Ag$_{2}$LiAsTe$_{2}$Se$_{2}$ (space group C2)
functional: EV93
calculated bandgap: 0.34 eV

YInSe$_{3}$ (space group Pnma)
functional: HSE06
calculated bandgap: 1.71 eV

Ga3AlSb4 (space group P-43m)
functional: r2SCANh
calculated bandgap: 1.08 eV

ZrSiNbN3 (space group P3m1)
functional: PBEsol
calculated bandgap: 0.00 eV

MgPbSn$_{4}$Se$_{6}$ (space group P2/m)
functional: HSE06
calculated bandgap: 0.00 eV

Tl$_{2}$HSBr (space group P4mm), with the lattice vectors of Tl$_{2}$HSI
functional: HSE06
calculated bandgap: 2.28 eV

wurtzite cadmium sulphide
functional: HSE06
calculated bandgap: 2.15 eV
lab value: band gap = 2.42 eV (hexagonal)

ZrGeS3Se (space group Cmc21)
functional: optB86b-vdW
calculated bandgap: 0.57 eV